Simulation summary

## hafnon (HfSiO4), antimony substitutional on hafnium, net spin 1 μB at charge -2 and 0 μB at charge -3
r²SCAN results
remark: one charge is never the lowest (negative U); a lower electronic state was found; one vibration describes it poorly; such values missed their lab check
S (q = -2, from the q = -3 geometry): 75
effective phonon energy ħΩ in charge state -2, along the -2/-3 configuration coordinate: 30 meV
S (q = -3, from the q = -2 geometry): 23
effective phonon energy ħΩ in charge state -3, along the -2/-3 configuration coordinate: 50 meV
spectral width of the emission at T = 0 K (h⁺ capture, initial q = -3): 0.46 eV

## α-quartz GeO2, pair made of a hafnium substitutional on germanium and an oxygen vacancy, charge +1, spin 1/2, about C1 symmetry, nucleus: Ge with 3 O at 1.77 to 1.78 Å, with the most spin
HSE06 results
remark: this charge is never the stable one; the isotropic part lacks core polarization
isotropic ⁷³Ge hyperfine constant: -650 MHz
uniaxial part (A∥ − A_iso)/2 of the Ge-73 hyperfine tensor: -22.2 MHz